Calculated properties

Compound, Case, Theory, Remark, Migration barrier of the pair of substitutional Ge and a vacancy on Cu sites (along [-101]) [eV], Migration barrier of the pair of substitutional Ge and a vacancy on Cu sites (along [1-21]) [eV]
Ge diffusion along the coincidence interface of Cu(111) with Si-terminated 3C-SiC(111), "matched at 13:9 surface cells, rotated by 13.9°, SiC strained by -1.4% and -1.4%", r²SCAN, this method missed its lab check; an idealized interface, 0.96, 0.96
Ge atom migration along the coincidence-matched Cu(111)/TiN(111) heterointerface with Ti-terminated TiN, "surface cell ratio 4:3, misorientation 30°, ε1 = -2.4% and ε2 = -2.4% in TiN", RPBE, the same calculation in r2SCAN missed its lab check; an idealized interface, 0.66, 0.66